## lanthanum magnesium zinc sulfide (La₂MgZnS₅) (Cmc2₁, no. 36), (010) surface plane, S termination above S, from the bulk band edges
HSE06 results
EA: 4.54 eV

## C₂H₄LiO₅P (P2₁/c, no. 14), (001) surface plane, H termination above H (out of HO), O (out of HO), H, C, half a layer of O, P, half a layer of O, C, H (out of HO), O (out of HO), LiO and H, from the bulk band edges
HSE06 results
EA: 0.89 eV

## Ca₂SiF₈ (C2/m, no. 12), (001) surface plane, Ca termination above 3 F, from the bulk band edges
HSE06 results
EA: -0.92 eV

## Ga2AlAsTe3 (Cm), (010) surface, ending in Ga2AlAsTe3 over Ga2AlAsTe3, from the bulk band edges
HSE06 results
EA: 4.04 eV

## potassium lithium yttrium fluoride (KLiYF₅) (P2₁/c, no. 14), (010) surface plane, Li termination above F, F, K, F, F and F, from the bulk band edges
r²SCAN results
EA: -0.35 eV

## B2 BaTe, (110) surface plane, BaTe termination above BaTe, from the bulk band edges
HSE06 results
EA: 2.63 eV
experiment: BaTe (cubic, Fm-3m): electron affinity = 1.43 eV (298 K)

## AgC₂N₃ (P3₁21, no. 152), (112̄0) surface plane, AgC₂N₄ (out of Ag₃C₂N₄) termination above 2 C, 2 N, Ag₃C₂N₄ and 2 C, from the bulk band edges
HSE06 results
EA: 2.99 eV

## skutterudite IrP₃, (310) surface plane, half a layer of Ir termination above P, from the bulk band edges
HSE06 results
EA: 3.47 eV

## SiP₂O₇ (P6₃/m, no. 176), (112̄0) surface plane, half a layer of O termination above half a layer of O and O, from the bulk band edges
r²SCAN results
EA: 3.85 eV

## Bi3FeO7 (P21), (100) surface, ending in 2 Bi over O, from the bulk band edges
HSE06 results
EA: 3.87 eV

## CrF5 (Pbcm), (110) surface, ending in F over 2 F, from the bulk band edges
r2SCAN+U+rVV10 results
EA: 8.23 eV

## KSm(SO₄)₂·H₂O (P2₁/c, no. 14), (110) surface plane, O termination above KO and KH, from the bulk band edges
HSE06 results
remark: 4f levels left out
EA: 0.74 eV

## scandium gallium oxide (Sc₃GaO₆) (R3̄, no. 148), (101̄1) surface plane, half a layer of Sc termination above O and O, from the bulk band edges
r²SCAN results
EA: 1.08 eV

## Ag2Ga2Te3Se (C2), (11-1) surface, ending in Se over AgGa, from the bulk band edges
HSE06 results
EA: 4.27 eV

## La2MgO4 (I4/mmm), (101) surface, ending in O over La, from the bulk band edges
r²SCAN results
EA: 1.77 eV

## ZnCN₂ (I4̄2d, no. 122), (310) surface plane, Zn termination above N, from the bulk band edges
HSE06 results
EA: 1.95 eV

## CsNiF3 (R-3m), (10-10) surface, ending in 0.5 Cs (out of Cs3Ni3F) over half a plane of F, 0.5 F (out of 2 F), half a plane of F, CsNi1.5 (out of Cs3Ni3F), F, half a plane of F, 1.5 F (out of 2 F), 2 F, half a plane of F, Cs2Ni3F0.5 (out of Cs3Ni3F) and F, from the bulk band edges
r2SCAN+U results
EA: 1.52 eV

## BaNi2S4 (P21/m), (001) surface, ending in half a plane of BaS over BaS, from the bulk band edges
HSE06 results
EA: 2.70 eV

## PtGeSe (Pca21), (021) surface, ending in Se over Pt, Se, half a plane of Ge, Pt and Se, from the bulk band edges
HSE06 results
EA: 4.62 eV

## tin sulfide (SnS₂) (Fd3̄m, no. 227), (210) surface plane, 0.5 S (out of SnS₂) termination above SnS₁.₅ (out of SnS₂) and SnS₂, from the bulk band edges
HSE06 results
EA: 4.80 eV
experiment: SnS2 (P-3m1): electron affinity = 4.24 eV

## Cd4Te3S (Pmm2), (010) surface, ending in CdTe over CdTe and CdS, from the bulk band edges
HSE06 results
EA: 4.29 eV

## Ba2NbWO6 (Fm-3m), (110) surface, ending in half a plane of O over Ba2NbWO2, from the bulk band edges
HSE06 results
EA: 3.42 eV

## CuAlTeS (Cc, no. 9), (111̄) surface plane, Cu termination above S and Cu, from the bulk band edges
HSE06 results
EA: 3.18 eV

## ordered Mg₀.₅Zn₀.₅Te (R3m, no. 160), (011̄8) surface plane, MgZnTe₂ termination above MgZnTe₂, from the bulk band edges
HSE06 results
EA: 3.64 eV

## CuGaSeS (I2₁2₁2₁, no. 24), (011) surface plane, S termination above Ga, from the bulk band edges
HSE06 results
EA: 4.20 eV

## C₁₈H₂₀N₄NiO₆ (P1̄, no. 2), (001) surface plane, H termination above H, C, H, N, 2 C, CH, 2 C and N, from the bulk band edges
r2SCAN+rVV10 results
EA: 0.22 eV

## olivine-type NaHoGeO₄, (110) surface plane, 2 O termination above GeO₂, from the bulk band edges
r²SCAN results
remark: 4f levels left out
EA: 2.49 eV

## Rb3PO4 (Pnma), (011) surface, ending in Rb over Rb and O, from the bulk band edges
r²SCAN results
EA: -0.62 eV

## wurtz-stannite Cu₂HgSiSe₄, (010) surface plane, 2 Se termination above 2 Cu, from the bulk band edges
r²SCAN results
EA: 4.66 eV

## Bi₂O₂Te (I4/mmm, no. 139), (001) surface plane, half a layer of Te termination above Bi, from the bulk band edges
HSE06 results
EA: 4.70 eV

## ilmenite CoMnO₃, (011̄2) surface plane, O termination above O and Co, from the bulk band edges
r2SCAN+U results
EA: 4.60 eV

## Ag₂SnTe₂S (Cmc2₁, no. 36), (110) surface plane, SnTeS termination above Ag, from the bulk band edges
HSE06 results
EA: 4.91 eV